[r2SCAN] Cl5Fr2OW in I4mm, #107, 4 GPa (remark: without LO-TO splitting): ω_max(Γ) = 962 cm^-1
[PET-OMAD-S (machine-learned potential)] AlBGa2N4 in P-42m, #111, biaxial ε∥ = -0.75%, (001) plane: average volume per atom = 9.5 Å³/atom
[GAM] ordered PbSe0.5Te0.25S0.25 in Cm, #8: ΔEf = -0.41 eV/atom
[PBEsol] pyrite-type GeN2, 20 GPa: average volume per atom = 8.0 Å³/atom